Task: estimate the r2SCAN+rVV10 result for vanadium(IV) telluride (space group C2/m, #12).
Answer: theoretical density 6.55 g/cm3, energy above the lowest-energy combination of other phases 99 meV per atom, cohesive energy 3.76 eV/atom and density of states at the Fermi energy 0.47 per eV per atom

Task: estimate the r²SCAN result for BiVO4 (space group C2221).
Answer: theoretical density 5.59 g/cm3, energy above the lowest-energy combination of other phases 34 meV per atom and cohesive energy 5.13 eV/atom
In experiments on BiVO4 (pucherite, Pbcn), the density is 6.57 g/cm³.

Q: What does r²SCAN give for PtTi4N3 (space group P63/mmc, #194)?
A: The theoretical density is 8.03 g/cm3, the energy above the lowest-energy combination of other phases is 32 meV per atom, the cohesive energy is 6.53 eV/atom and the density of states at the Fermi energy is 0.48 per eV per atom.

Task: estimate the r²SCAN result for Ta5Si4 (space group Pnma).
Answer: theoretical density 12.08 g/cm3, energy above the lowest-energy combination of other phases 100 meV per atom, cohesive energy 7.01 eV/atom and density of states at the Fermi energy 0.49 per eV per atom